| compound | symmetry | case | method | remark | formation energy [eV] |
|---|---|---|---|---|---|
| Sr₃Sc₂Cu₂O₅Se₂ | #139 | neutral O vacancy (4-fold site), supercell size: 28 atoms, reference: pure elements | HSE06 | doubtful: it includes the strain energy of another functional's geometry | 6.42 |
| Ti-Cr-Al compound TiCrAl₆ | #123 | neutral Cr vacancy, supercell size: 32 atoms, reference: pure elements | vdW-DF | doubtful: it includes the strain energy of another functional's geometry | 0.85 |
| tantalum tin selenide TaSn₃Se₈ | #164 | neutral Se-on-Sn antisite defect (site 1 of 2), supercell size: 36 atoms, reference: pure elements | PET-OMAD-S (machine-learned potential) | doubtful: it includes the strain energy of another functional's geometry | 1.37 |
| Nb-Cr-Al compound Nb₅Cr₄Al | #123 | neutral Cr vacancy (site 1 of 2), supercell size: 40 atoms, reference: pure elements | MACE-MPA-0 (machine-learned potential) | - | 1.87 |
| Ta3WSe8 | - | neutral Ta vacancy (site 1 of 3) in a sheet, 36-atom cell, from the pure elements | HSE06 | doubtful: it includes the strain energy of another functional's geometry | 5.68 |
| lanthanum tin germanide La₅SnGe₂ | #69 | neutral O interstitial, supercell size: 32 atoms, reference: pure elements | HSE06 | doubtful: it includes the strain energy of another functional's geometry | -6.15 |
| Hf-Co-Ga compound Hf₃Co₂Ga₄ | #143 | neutral Co vacancy (next to 3 Ga and 6 Hf), supercell size: 27 atoms, reference: pure elements | PBEsol | - | 1.94 |
| iridium indium oxide Ir₂InO₆ | #162 | neutral native In interstitial, supercell size: 27 atoms, reference: pure elements | PBEsol | doubtful | -0.32 |
| Ba₂F₂BrI | #99 | neutral F vacancy, supercell size: 24 atoms, reference: pure elements | r²SCAN+D3(BJ)-ATM | - | 6.61 |
| MgZn₂SeTe₂ | #156 | neutral native Zn interstitial, supercell size: 24 atoms, reference: pure elements | HSE06 | doubtful: it includes the strain energy of another functional's geometry | 2.42 |
| yttrium zirconium nitride Y₅Zr₃N₈ | #166 | neutral Y vacancy (site 1 of 3), supercell size: 32 atoms, reference: pure elements | LDA | doubtful: it includes the strain energy of another functional's geometry | 6.17 |
| In-Al compound In₆Al₇ | #166 | neutral Al vacancy (6-fold site), Al-rich case, periodic cell with 26 atoms | mBEEF | doubtful: it includes the strain energy of another functional's geometry | 0.49 |
| MnFe4Co3 | R-3m | neutral Co vacancy, 32-atom cell, from the pure elements | AM05 | doubtful: it includes the strain energy of another functional's geometry | 2.53 |
| Zr₈C₃N₄ | #12 | neutral native N interstitial, supercell size: 30 atoms, reference: pure elements | PET-OMat-S (machine-learned potential) | - | -3.47 |
| Y2VAsO8 | I-4m2 | neutral O interstitial, 36-atom cell, from the pure elements | vdW-DF-cx | doubtful: it includes the strain energy of another functional's geometry | 0.92 |
| Sn₃Si₄C₃ | #1 | neutral Si vacancy (site 3 of 4), supercell size: 30 atoms, reference: pure elements | r2SCAN | doubtful: a label or description may not fit the structure that was computed | -0.03 |